First-principles data

ScAsS$_3$ (#11) / r2SCAN+D4 / E$_{form}$ -1.15 eV/atom
AgSnTe$_2$ (#123) / r2SCAN+rVV10 / E$_{form}$ -0.14 eV/atom
HoGeSi (#63) / r2SCAN meta-GGA / E$_{form}$ -0.60 eV/atom
LaZnTl (P63/mmc) / r2SCAN meta-GGA / E$_{form}$ -0.46 eV/atom
Bi$_4$Se$_5$S (#12) / r2SCAN+rVV10 / E$_{form}$ -0.35 eV/atom
Sb$_2$I$_2$F$_{11}$ (#5) / r2SCAN+rVV10 / E$_{form}$ -2.12 eV/atom
SrSi6N8 (Imm2) / r2SCAN meta-GGA / E$_{form}$ -1.30 eV/atom
Mn$_3$Fe$_3$Ga$_2$ (#47) / r2SCAN meta-GGA / E$_{form}$ -0.11 eV/atom